| compound | space group | system | method | heat of formation [eV/atom] |
|---|---|---|---|---|
| Ti4GaGe3Te4 | P-42m, No. 111 | - | r2SCAN | -0.60 |
| AlRh2Fe7 | P4/mmm, No. 123 | - | r2SCAN | -0.30 |
| Pt4Cu3Au12 | R3 | - | r2SCAN | -0.01 |
| Sn2Ga16In15P31 | R3m, No. 160 | no spin | r2SCANh | -0.38 |